First-principles data

Na on Zn's site next to S on O's site in wurtzite ZnO [P63mc] (charge 0, spin 1/2, about C3v symmetry, nucleus: Zn with 4 O at 1.98 Å, 3.15 Å from the atom with the most spin) was studied in r2SCAN on HSE06 geometries (remark: this charge is never the stable one), where its eQV_zz/h (⁶⁷Zn) equals 1.66 MHz and its Voronoi atomic spin population ρ equals -0.001 electrons.
Within HSE06, N on O's site next to N on O's site in InGaZnO4 [P2/m] (Ga and Zn ordered in rows, charge +2, spin 1, on the O site with 2 Ga and 2 Zn at a mean 1.99 Å and the O site with 3 In and 1 Zn at a mean 2.12 Å, about C1 symmetry, nucleus: Zn with 3 O at 1.89 to 2.02 Å and 2 N at 2.01 to 2.19 Å, 2.01 Å from the atom with the most spin) (remark: the ground state is unsure) is found to have an eQV_zz/h (⁶⁷Zn) of -29.5 MHz, a ηQ of 0.85, a Voronoi atomic spin population ρ of 0.037 electrons, a s-projected spin magnetization within the atom's PAW sphere of -0.006 electrons, a site-projected net spin of p character (PAW sphere) of 0.002 electrons and a d-projected spin magnetization within the atom's PAW sphere of 0.032 electrons.
The zinc-iron pair (Zn_Ga–Fe_Ga) in monoclinic gallium sesquioxide (charge 0, spin 2, on the Ga site with 4 O at a mean 1.84 Å and the Ga site with 6 O at a mean 2.00 Å, about C1 symmetry, nucleus: Zn with 4 O at 1.90 to 2.03 Å, part of the defect, 3.37 Å from the atom with the most spin) was studied in DD-PBE0 on HSE06 geometries, where its eQV_zz/h (⁶⁷Zn) equals 22.6 MHz and its Voronoi atomic spin population ρ equals 0.003 electrons.